Calculated properties

In₂Ga₂AsP₃ in Pm by PBE+D3 → formation energy from the elements -0.3 eV per atom
W₃MoTe₃Se₅ in Pm by MACE-MPA-0 (machine-learned potential) (remark: doubtful: it includes the strain energy of another functional's geometry) → ΔE_mix vs. Pm W₃MoTe₈ and Pm W₃MoSe₈ 0.492 meV atom⁻¹
In₃Al₃AsSb₅ in Pm, point defect Va(Al)[0] (next to 4 Sb), 24-atom cell, chemical potentials of the pure elements by PET-OMAD-S (machine-learned potential) → defect formation enthalpy ΔHf 2.1 eV
Si₇Ge₂C₂Sn₃ in Cm by HSEsol (remark: doubtful: the step to a band edge, which was taken from another method's bands, may not hold here) → computed E_gap 0.0 eV
HfTaN2 in P-6m2, (11-20) surface, 7.5 Å film by LDA → average DOS within approximately ±0.2 eV of the Fermi level 0.552 states/eV per atom
Y₃ScIn₂N₆ in Pmmm, point defect Va(In)[0], simulation box of 24 atoms by r²SCAN → mean radial shift ⟨Δr⟩ of the defect's first neighbours (negative if inward) 0.252 Å, maximum host-atom displacement 0.331 Å
LiHf₂Rh₄In in R3̄m by PBEsol → average DOS within approximately ±0.4 eV of the Fermi level 0.294 states/eV per atom
ordered GaAs₀.₈Sb₀.₂ in Imm2, (100) surface, 6.1 Å slab by PBEsol → EA 4.8 eV
ScAlO₃ in R3c, point defect Ge(Al), 1 out of 8 by LDA → cell spin magnetic moment 0.999 Bohr magnetons, highest spin moment of any atom 0.310 Bohr magnetons
InGa₃Al₂P₆ in P4̄m2, point defect Va(Al)[0], simulation box of 24 atoms by PBEsol → mean radial shift ⟨Δr⟩ of the defect's first neighbours (negative if inward) -0.060 Å, maximum host-atom displacement 0.186 Å
GeSiN2O in Cm by PBEsol → computed largest gap near EF 3.274 eV, computed gap between the highest occupied and lowest unoccupied levels 3.274 eV
InGaN2 in P3m1, (11-20) surface, 10.1 Å film by AM05 → ionization energy 5.3 eV
SiSSe in P3m1, 2D sheet, 2 ML by PBE+D3(BJ) → directional harmonic mean hole mass ⟨1/mh*⟩⁻¹ 0.402 m_e
EuSrO₂ in P4/mmm, (110) surface, 10.3 Å slab by PBE → work function φ 2.1 eV
AlInGaAs₃ in Cc by PBE → formation energy from the elements -0.4 eV per atom
cubic antiperovskite Ca₃NP by PBEsol → CBM effective mass 0.28 m_e